HfCo<sub>2</sub>P<sub>2</sub> (space group P-3m1, trigonal)
functional: r2SCAN
lattice constant a: 3.648 Å
lattice constant c: 5.931 Å
density: 8.702 g/cm³
mean distance to the nearest neighbour: 2.266 Å
shortest distance between two atoms: 2.170 Å

ZrNiSi(001) surface (space group I4/mmm, tetragonal), thickness t = 12.9 Å
functional: r2SCAN
mean distance to the nearest neighbour: 2.483 Å
distance between the film's outermost nuclei: 10.49 Å
shortest distance between two atoms: 2.354 Å

BeHgS2 (space group I-42d), (110) surface, 5.8 Å film
functional: HSE06
mean distance to the nearest neighbour: 2.134 Å
distance between the film's outermost nuclei: 4.529 Å
shortest distance between two atoms: 2.005 Å

Zn<sub>2</sub>WO<sub>4</sub>(001) surface (space group C2/c, monoclinic), thickness t = 8.7 Å
functional: r2SCAN
remark: doubtful: the cells may differ in a second way, such as a distortion that only some of them made, so their differences needn't come from the stated change
surface energy: 0.87 J/m²

AgAl<sub>4</sub> (space group I4/mmm, tetragonal), Pd on the Ag site, on 1 of 5 sublattice sites
functional: PET-OMAD-S (machine-learned potential)
substitution energy: -1.46 eV

SrPdAuAs2 (space group P4/nmm)
functional: LDA
density of states within about 0.2 eV of the Fermi level: 0.307 states/eV per atom

FePt<sub>9</sub>Cu<sub>2</sub> (space group P4/mmm, tetragonal), neutral Fe-on-Cu antisite, periodic cell with 48 atoms
functional: r2SCAN
remark: not the ground state
mean outward shift of the defect site's first shell of neighbours: -0.004 Å
largest shift of a host atom: 0.023 Å

Sc<sub>5</sub>As<sub>4</sub>Se (space group I4/m, tetragonal)
functional: HSE06
volume: 20.4 Å³ per atom

HfTa3N6 (space group P21/m)
functional: rev-vdW-DF2
density of states within about 0.4 eV of the Fermi level: 0.222 states/eV per atom

niobium disulphide (space group R3m, rhombohedral), sheet, 4-layer
functional: rVV10
density of states within about 0.2 eV of the Fermi level: 0.704 states/eV per atom

TiSbSe4 (space group C2/m), sheet, 1 layer
functional: HSE06+D3(BJ)
remark: doubtful: it includes the strain energy of another functional's geometry
formation energy: -0.55 eV per atom

Y<sub>4</sub>ScSe<sub>4</sub> (space group I4/m, tetragonal), Zr on the Y site, on 1 of 16 sublattice sites
functional: HSE06
density of states within about 0.4 eV of the Fermi level: 0.507 states/eV per atom

RbCaBrI2 (space group P21/m)
functional: GAM
mean electronic relative permittivity: 3.045
long-wavelength refractive index (mean over directions): 1.745

TaNbS<sub>4</sub> (space group C2/m, monoclinic)
functional: r2SCAN+D3(BJ)
density of states within about 0.4 eV of the Fermi level: 0.603 states/eV per atom
energy of mixing from TaS2 and NbS2 in the P63/mmc structure: -4.135 meV/atom

Al<sub>4</sub>PAs<sub>3</sub>(11-20) surface (space group P3m1, trigonal), thickness t = 4.0 Å
functional: SCAN+rVV10
remark: doubtful: it includes the strain energy of another functional's geometry
surface energy: 0.78 J/m²

Zr<sub>3</sub>S (space group P1, triclinic), neutral Zr vacancy (13-fold site), 32-atom cell, S-rich growth conditions
functional: PBEsol
formation energy: 0.66 eV

Zr2V3W (space group R-3m), neutral Zr vacancy, 24-atom cell
functional: HISS
density of states within about 0.4 eV of the Fermi level: 0.945 states/eV per atom

Hf<sub>2</sub>VSe<sub>3</sub>Te<sub>3</sub> (space group Cm, monoclinic), sheet, 1L
functional: rVV10
net magnetic moment: 0.16 μB per atom

Cu7Al6 (space group R-3m)
functional: SOGGA
remark: doubtful
density of states within about 0.4 eV of the Fermi level: 0.308 states/eV per atom

SrMnSi, (100) film, around 10 Å in thickness, indices relative to the ordered structure's axes, outermost Sr exchanged for La
functional: r2SCAN
density of states within about 0.2 eV of the Fermi level: 0.559 states/eV per atom
spin polarisation near the Fermi level: -38.39 %
largest spin moment on one atom: 2.521 μB

Y<sub>4</sub>SeS<sub>2</sub>(10-11) surface (space group R-3m, rhombohedral), thickness t = 6.6 Å
functional: HSE06
density of states within about 0.2 eV of the Fermi level: 0.641 states/eV per atom

Mg<sub>2</sub>ZnO<sub>3</sub>(001) surface (space group P4/nmm, tetragonal), thickness t = 12.7 Å
functional: PBEsol+D3(BJ)
ionization potential: 4.81 eV

indium(III) sulfide (space group Cmc2<sub>1</sub>, orthorhombic), sheet, 2-layer
functional: r2SCAN+D3(BJ)
electron affinity: 4.88 eV

Pd<sub>2</sub>ZnIn (space group P4/mmm, tetragonal), Si on the In site, on 1 of 8 sublattice sites
functional: PBEsol
density of states within about 0.4 eV of the Fermi level: 0.353 states/eV per atom

Si<sub>2</sub>SeS (space group C2, monoclinic)
functional: r2SCAN+rVV10
remark: doubtful: the gap is so narrow that the bands may be crossed or inverted
computed band gap: 0.11 eV

CdZnSnSe<sub>4</sub> (space group I-4, tetragonal), Nb on the Sn site, on 1 of 5 sublattice sites
functional: HSE06
lattice constant a: 5.875 Å
lattice constant c: 11.30 Å
mean distance from the doped site to its 4 nearest neighbours: 2.460 Å
change in volume per atom: 0.254 %

SnHg<sub>3</sub>S<sub>4</sub> (space group P-43m, cubic)
functional: rev-vdW-DF2
volume: 28.1 Å³ per atom

D022 niobium trialuminide (space group I4/mmm, tetragonal), Pd on the Nb site, on 1 of 9 sublattice sites
functional: r2SCAN
lattice constant a: 3.842 Å
lattice constant c: 8.499 Å
mean distance from the doped site to its 12 nearest neighbours: 2.810 Å
change in volume per atom: -0.215 %

Ca2RuZn6 (space group P-3m1)
functional: PBEsol
computed band gap: 0.00 eV

ScPbIO<sub>6</sub> (space group P312, trigonal), neutral interstitial H atom, periodic cell with 27 atoms
functional: r2SCAN
net spin moment of the cell: 1 μB
largest spin moment on one atom: 0.173 μB

UNi4In (space group F-43m), Cd substituting for In, 1 in 4
functional: HSE06
remark: doubtful: it includes the strain energy of another functional's geometry
substitution energy: 0.05 eV

Rh6CoCuGa8 (space group I4/mmm)
functional: PBEsol+DMFT
largest lasting moment of a d shell in the paramagnet: 0.480 μB
largest instantaneous moment of a d shell: 1.423 μB
mass enhancement of the quasiparticles: 1.363